Computed values

Formula, Symmetry, Case, Functional, Remark, Result
"hydroxyl-covered m-HfO2(-111) with terminal OH at 2.3/nm², bridging OH at 2.3/nm² and H2O at 2.3/nm²", -, "O atom (bonded to O and 2 Hf of the surface) of adsorbed atomic O, coverage 0.76 per nm²", r2SCAN on r2SCAN+rVV10 geometries, -, atoms-in-molecules (AIM) charge on O in the ground state -0.62 e
(001)-oriented anatase TiO2 after surface hydroxylation (4.7 × 10¹⁴ terminal OH groups/cm²), -, "O atom (in C4H13N2OTi; bonded to H and Ti; donating an H bond to O) of the adsorbed product of the step O-Ti(NMe2)3* + OH → O-Ti(NMe2)2(OH)* + NMe2 (earlier: Ti(NMe2)4 binds at O-H and loses NMe2 as HNMe2), coverage 0.78 per nm²", r2SCAN on r2SCAN+rVV10 geometries, the real surface's full reconstruction is left out; the product may have lower forms, "atoms-in-molecules (AIM) charge on O in the ground state -1.25 e; Bader atomic charge q(O) in the core-hole final state, hole charge counted -0.76 e; change in adsorbate Bader electron population from the ground state to the core-hole state (overestimates electron transfer) 0.14"
bare β-Si3N4 (10-10) surface, -, "O atom (in C2H3O2; bonded to C, and to Si of the surface; one of 2 alike) of reacted acetic acid (split into C2H3O2 (on Si) and H (on N)), coverage 0.76 per nm²", r2SCAN on r2SCAN+rVV10 geometries, other products may be lower, atoms-in-molecules (AIM) charge on O in the ground state -1.35 e
β-Ga2O3, C2/m, "F on O's site next to Li on Ga's site, charge -1, on the O site with 3 Ga at 1.84 to 1.94 Å and the Ga site with 4 O at 1.84 to 1.87 Å", r2SCAN meta-GGA, -, mean Bader charge per atom for 2 O atoms lying 2.3 Å from the defect center -1.32 e; Bader effective charge of an individual O atom at a distance of 2.5 Å from the defect center -1.32 e; mean Bader charge per atom for 2 Ga atoms lying 2.7 Å from the defect center 2.01 e; mean Bader charge per atom for 2 O atoms lying 3.1 Å from the defect center -1.29 e; mean Bader charge per atom for 2 Ga atoms lying 3.1 Å from the defect center 1.90 e; mean Bader charge per atom for 2 O atoms lying 3.2 Å from the defect center -1.30 e
zircon-type ZrSiO4, -, "pair made of an O vacancy defect and a H interstitial defect, charge -3", r2SCAN meta-GGA, -, "net Bader charge of one oxygen atom located 2.6 Å from the center of the defect, for the higher-valued of 2 kinds of site there -1.43 e; Bader effective charge of an individual O atom at a distance of 2.7 Å from the defect center -1.50 e; mean Bader charge per atom for 2 O atoms lying 2.9 Å from the defect center -1.50 e; Bader effective charge of an individual Si atom at a distance of 3.1 Å from the defect center 3.18 e; Bader effective charge of an individual O atom at a distance of 3.1 Å from the defect center -1.44 e; mean Bader charge per atom for 2 O atoms lying 3.3 Å from the defect center -1.50 e"
quartz (SiO2), "P3221, trigonal", "pair made of a B-on-Si substitution and a K interstitial defect, charge 0", r2SCAN meta-GGA, -, Bader effective charge of an individual O atom at a distance of 3.2 Å from the defect center -1.63 e; Bader effective charge of an individual Si atom at a distance of 3.3 Å from the defect center 3.23 e; Bader effective charge of an individual O atom at a distance of 3.3 Å from the defect center -1.62 e; Bader effective charge of an individual O atom at a distance of 3.7 Å from the defect center -1.63 e; Bader effective charge of an individual Si atom at a distance of 3.9 Å from the defect center 3.23 e; Bader effective charge of an individual Si atom at a distance of 4.0 Å from the defect center 3.23 e
clean hexagonal La2O3(0001), -, "surface O atom (bonded to H and 3 La; 0.5 Å above the adsorbate-free surface's top heavy atom) beside reacted EtSH (split into C2H5S (on La) and H (on O)), coverage 0.83 per nm²", r2SCAN on r2SCAN+rVV10 geometries, other products may be lower, atoms-in-molecules (AIM) charge on O in the ground state -1.39 e
cubic Y2O3, Ia-3, "Ge on Y's site next to a vacancy of Y, charge -2, on the Y site with 6 O at 2.28 Å and the Y site with 6 O at 2.25 to 2.33 Å, atom: O with 1 Ge at 1.80 Å and 2 Y at 2.28 to 2.36 Å, 1.8 Å from the defect", r2SCAN meta-GGA, -, QTAIM atomic charge of O in the ground state -1.35 e; defect-induced change in the Bader charge on oxygen 0.12 e
monoclinic ZrO2, P21/c, "F on O's site next to Si on Zr's site, charge -1, on the O site with 4 Zr at 2.15 to 2.27 Å", r2SCAN meta-GGA, -, Bader effective charge of an individual O atom at a distance of 2.2 Å from the defect center -1.46 e; mean Bader charge per atom for 2 O atoms lying 2.5 Å from the defect center -1.30 e; Bader effective charge of an individual O atom at a distance of 2.6 Å from the defect center -1.47 e; Bader effective charge of an individual Zr atom at a distance of 2.9 Å from the defect center 2.68 e; Bader effective charge of an individual Zr atom at a distance of 3.0 Å from the defect center 2.67 e; Bader effective charge of an individual O atom at a distance of 3.0 Å from the defect center -1.45 e
clean Si0.5Ge0.5(100)-p(2×2) with buckled dimers, -, "O atom (in CO; bonded to C) of reacted Mo(CO)6 (split into C5MoO5 (on Ge and Si) and CO (on Si)), coverage 0.82 per nm²", r2SCAN on r2SCAN+rVV10 geometries, "one random arrangement of the alloy; other products may be lower; less sure, as electrons probably drifted into a level that the hole pulls down", "Bader atomic charge q(O) in the core-hole final state, hole charge counted -0.69 e; change in adsorbate Bader electron population from the ground state to the core-hole state (overestimates electron transfer) 0.75"
argutite (GeO2), -, "Pd-on-Ge substitution, charge 0", r2SCAN meta-GGA, -, mean Bader charge per atom for 6 O atoms lying 2.0 Å from the defect center -1.13 e; mean Bader charge per atom for 2 Ge atoms lying 2.9 Å from the defect center 2.59 e; mean Bader charge per atom for 4 O atoms lying 3.3 Å from the defect center -1.29 e; mean Bader charge per atom for 3 Ge atoms lying 3.4 Å from the defect center 2.58 e
zinc blende InP, -, "pair made of an O-on-P substitution and a Si-on-In substitution, charge 0, atom: O with 1 Si at 1.62 Å and 1 In at 2.25 Å, part of the defect", r2SCAN meta-GGA, -, QTAIM atomic charge of O in the ground state -1.48 e
amorphous SiO2 between TiN(001) electrodes with 1.7 more O per nm², -, O atom (bonded to 1 Si at 1.61 Å and 1 Ti at 1.96 Å with an angle of 130°; 2.4 Å from the defect's centre; 2.0 Å into the amorphous SiO2 from the electrode's outer plane) at an O vacancy (2.0 Å into the amorphous SiO2 from the electrode's outer plane) in a stack, r2SCAN meta-GGA, one small model of the interface, oxygen net charge from Bader partitioning of the ground-state density -1.49 e; number of electrons gained by the core-ionized atom in bands within ~1 eV of EF -0.02
"(111)-oriented CoSi2 with a bare surface ending in the atomic planes Si, Co, Si", -, "O atom (bonded to C; one of 7 alike) of intact adsorbed Co2(CO)8, coverage 0.91 per nm²", r2SCAN on r2SCAN+rVV10 geometries, "at best metastable, as a reacted form is lower", atoms-in-molecules (AIM) charge on O in the ground state -1.14 e; initial-state O 1s CLS range over like atoms (max − min) 0.21 eV
hydroxylated wurtzite ZnO(0001) (5.6 bridging OH/nm²), -, "surface O atom (bonded to H and 2 Zn; accepting an H bond from O; 0.2 Å above the adsorbate-free surface's top heavy atom; one of 2 alike) beside reacted GaEt3 (split into C4H10Ga (on O) and C2H5 (on Zn)), coverage 0.92 per nm²", r2SCAN on r2SCAN+rVV10 geometries, the slab has an unscreened polarization field; other products may be lower, "atoms-in-molecules (AIM) charge on O in the ground state -1.27 e; Bader atomic charge q(O) in the core-hole final state, hole charge counted -0.81 e"
bare Cu2O(111), -, "surface O atom (bonded to H and 3 Cu; donating an H bond to O; 0.4 Å below the adsorbate-free surface's top heavy atom) beside reacted 2,2,6,6-tetramethyl-3,5-heptanedione (enol) (split into C11H19O2 (on Cu) and H (on O)), coverage 0.81 per nm²", r2SCAN on r2SCAN+rVV10 geometries, "another termination may be more stable; the surface is metastable, as it has a lower form; includes a rearrangement of the slab; other products may be lower", "atoms-in-molecules (AIM) charge on O in the ground state -1.24 e; Bader atomic charge q(O) in the core-hole final state, hole charge counted -0.86 e"
h-BN, P63/mmc, "Be on B's site next to O on N's site, at the measured lattice, charge 0, atom: O with 2 B at 1.44 Å and 1 Be at 1.58 Å, part of the defect", r2SCAN meta-GGA, -, QTAIM atomic charge of O in the ground state -1.65 e
"dimerized Ge(100) (2×1) fully covered by OH/H pairs, one per dimer, with the OH groups in line along one side of the row", -, "surface O atom (bonded to Ge, and to Zr of the adsorbate; level with the adsorbate-free surface's top heavy atom) beside the adsorbed product of the step O-H* + ZrCp(NMe2)3 → O-Zr(C5H5)(NMe2)2* + HNMe2, coverage 0.78 per nm²", r2SCAN on r2SCAN+rVV10 geometries, the product may have lower forms, "atoms-in-molecules (AIM) charge on O in the ground state -1.27 e; Bader atomic charge q(O) in the core-hole final state, hole charge counted -0.78 e"